Computed values

compound & system & theory & remark & q$_{TS}$(Li) of the reacting atom (Bader) [e] & q$_{TS}$(F) of the reacting atom (Bader) [e] & q$_{TS}$(Si) of the reacting atom (Bader) [e] & q$_{TS}$(H) of the reacting atom (Bader) [e] \\
\hline
LiF(100) & ligand transfer F* + SiHCl(CH3)2 → H* + SiFCl(CH3)2, which hands H to a top Li atom (originally bonded to 5 F), 1.18 nm² cell & r²SCAN+rVV10 & the saddle may be that of another motion & 0.90 & -0.92 & 3.05 & -0.80 \\